DFT results

When an O atom (bonded to 1 In and 2 Zn; 3.24 Å from the defect) at an O vacancy (charge +2; the missing O was bonded to 1 In, 1 Ga and 2 Zn; nearest metals Ga at 2.3 Å, Zn at 2.3 Å, Zn at 2.5 Å, In at 2.6 Å and Zn at 3.1 Å) in a-In–Ga–Zn–O with cation ratio In:Ga:Zn = 3:2:1 is calculated with DFT (r2SCAN) (remark: such values missed their lab check; a learned potential made the glass), the quadrupole coupling C_Q of ¹⁷O is 6.84 MHz and the field-gradient asymmetry η is 0.54. When substitutional Mo on the Ta site in Ta₄N₃ (I4/mmm, no. 139) (ordered-vacancy NaCl-type structure, most stable of the symmetry-inequivalent sites) is calculated with DFT (r2SCAN) (remark: not checked against measurements; the ideal crystal is unstable in this method), the solution energy (against bulk Mo and bulk Ta) is 1.13 eV. When S diffusion from a deeper to a shallower site at Al/Co-terminated CoAl(110) (S at 1.5 atoms/nm², initial state the most stable site 2.15–4.3 Å beneath the surface, final state the most stable surface site) is calculated with rev-vdW-DF2 (remark: not checked against measurements; magnetic, but relaxed without spin; metastable, as a structure with a displaced host atom lies lower; the saddle leads to a state with a displaced host atom; not the effective barrier, as the route passes a lower minimum that would trap the atom), the energy of the saddle point relative to the starting site (without zero-point energy) is 1.37 eV. We ran ωB97M-V//ωB97X-D3(BJ) on GeCl₂(CH₃)₂ + Al(CH₃)₃ → GeCl(CH₃)₃ + Al(CH₃)₂Cl (gas-phase ligand exchange) (remark: not checked against measurements) and found that its reaction enthalpy at 298 K is -83.2 kJ/mol, its Gibbs energy of reaction at 100 °C and 1 bar is -83.5 kJ/mol, its Gibbs energy of reaction at 200 °C and 1 bar is -83.8 kJ/mol, its Gibbs energy of reaction at 300 °C and 1 bar is -84.1 kJ/mol and its Gibbs energy of reaction at 400 °C and 1 bar is -84.4 kJ/mol.